Calculated properties

| formula | symmetry | case | functional | remark | result |
|---|---|---|---|---|---|
| cubic HfCo4Ag | F-43m, #216 | - | r2SCAN-L | - | near-Fermi-level density of states (DOS, window half-width ≈ 0.4 eV) 1.068 states/eV per atom; spin polarization around the Fermi energy -62.06 %; largest local magnetic moment (spin contribution) 1.429 μB |
| trigonal Hf3Zr3VBi2 | P31m, #157 | neutral native vanadium interstitial, 27-atom supercell | BLYP | doubtful: the average over energy may be far from the value at the Fermi level itself, and can even change the other way | near-Fermi-level density of states (DOS, window half-width ≈ 0.4 eV) 0.895 states/eV per atom |
| tetragonal Ag3In | I4/mmm, #139 | substitutional Ga impurity at the In site (GaIn), Ga doping level: 20% | DFT (LDA) | doubtful: the k-mesh, or the interpolation on it, may be too coarse | near-Fermi-level density of states (DOS, window half-width ≈ 0.4 eV) 0.284 states/eV per atom |
| monoclinic TaSi2C3 | Cm, #8 | neutral Ta antisite on the Si site (TaSi) (site 3 of 4), 36-atom supercell | OFR2 | - | near-Fermi-level density of states (DOS, window half-width ≈ 0.4 eV) 0.244 states/eV per atom |
| trigonal Sc5Te3 | P-31m, #162 | substitutional Lu impurity at the Sc site (LuSc) (5-fold site), site fraction 1/30 | DFT (r2SCAN) | - | near-Fermi-level density of states (DOS, window half-width ≈ 0.4 eV) 0.801 states/eV per atom |
| tetragonal MnPtNi2 | P4/mmm, #123 | neutral interstitial O atom (O_{i}), 32-atom supercell | DFT (PBEsol) | - | near-Fermi-level density of states (DOS, window half-width ≈ 0.4 eV) 1.063 states/eV per atom; spin polarization around the Fermi energy 15.26 % |
| tetragonal La2ScPt4Al3 | P-4m2, #115 | neutral Pt vacancy (VPt) (site 3 of 3), 30-atom supercell | rev-vdW-DF2 | - | near-Fermi-level density of states (DOS, window half-width ≈ 0.4 eV) 0.751 states/eV per atom |
| orthorhombic Co2WSi2 | Fmmm, #69 | - | DFT (PBEsol) | - | near-Fermi-level density of states (DOS, window half-width ≈ 0.4 eV) 0.729 states/eV per atom; Hill-averaged shear modulus GH 89.10 GPa; Hill Young's modulus EH 238.3 GPa; ν_VRH 0.337; longitudinal acoustic velocity (polycrystalline average) 6.073 km/s; polycrystalline transverse sound velocity 3.009 km/s |
| tetragonal Ti2Al5 | I4/mmm, #139 | substitutional vanadium impurity at the Ti site, site fraction 1/10 | TPSS | - | near-Fermi-level density of states (DOS, window half-width ≈ 0.4 eV) 0.699 states/eV per atom |
| triclinic Pt5Se8Te2 | P-1, #2 | - | HSE06+D3(BJ) | - | near-Fermi-level density of states (DOS, window half-width ≈ 0.4 eV) 0.220 states/eV per atom |
| monoclinic Sc6N5 | C2/m, #12 | - | optB86b-vdW | - | near-Fermi-level density of states (DOS, window half-width ≈ 0.4 eV) 0.235 states/eV per atom |
| Mo2Ru3Si3Ge2 | P2/m | - | vdW-DF3-opt2 | - | near-Fermi-level density of states (DOS, window half-width ≈ 0.4 eV) 0.629 states/eV per atom |
| HfTe3 | P21/m | - | rMS-RPBEl | - | near-Fermi-level density of states (DOS, window half-width ≈ 0.4 eV) 0.312 states/eV per atom |
| monoclinic SrRuCuO5 | C2/c, #15 | neutral Cu vacancy (VCu), 32-atom supercell | hybrid DFT (HSE06) | - | near-Fermi-level density of states (DOS, window half-width ≈ 0.4 eV) 0.287 states/eV per atom |
| monoclinic MgNiSi3 | C2/m, #12 | substitutional Pt impurity at the Ni site (PtNi), site fraction 1/10 | DFT (r2SCAN) | - | near-Fermi-level density of states (DOS, window half-width ≈ 0.4 eV) 0.232 states/eV per atom |
| orthorhombic Hf2ZrCo2Si3 | Cmcm, #63 | neutral Si vacancy (VSi) (next to 2 Co, 4 Hf and 3 Zr), 48-atom supercell | hybrid DFT (HSE06) | - | near-Fermi-level density of states (DOS, window half-width ≈ 0.4 eV) 0.487 states/eV per atom |